BaTiV2O8 (C2/m), neutral V-on-Ti antisite, 48-atom cell by DSH -> calculated highest occupied to lowest unoccupied eigenvalue gap 5.161 eV, net spin magnetization integrated over the cell 1 Bohr magnetons, largest local magnetic moment (spin contribution) 0.879 Bohr magnetons
orthorhombic Mg2PdGa8 (No. 65), Cd at the Ga position (site 1 of 3), 1-in-24 replacement by PBEsol -> unit-cell parameter a 5.934 Å, lattice constant b 5.952 Å, c-axis length 11.04 Å, average distance from the dopant site to its 12 nearest neighbors 3.005 Å, change in average atomic volume 0.779 %
rhombohedral Fe4Ni3 (No. 160), (11-20) surface, 4.9 Å thick by r2SCAN -> DOS within ~0.2 eV of EF 0.756 states/eV per atom, spin polarization near EF -61.52 %, largest local magnetic moment (spin contribution) 3.224 Bohr magnetons
tetragonal LaRu2SiAs (No. 107), (100) surface, 10.5 Å thick by r2SCAN+SOC (remark: doubtful: it includes the strain energy of another functional's geometry) -> γ_surf 1.82 J/m2
MgV4AlC2 (P-6m2) by PET-OMat-S (machine-learned potential) -> lowest zone-center optical phonon frequency (negative if imaginary) 83.92 1/cm
baddeleyite-type TaNO, Li at the Ta position, 1-in-8 replacement by HSE06 -> ΔE_sub 6.98 eV
cubic TiAl3Ir4Co16 (No. 215) by PBEsol -> V/N 11.7 Å^3/atom
Mg3Ag4Al (I4/mmm), Ca substituting for Mg (14-fold site), 1 in 15 by r2SCAN+SOC (remark: doubtful: it includes the strain energy of another functional's geometry) -> ΔE_sub 0.37 eV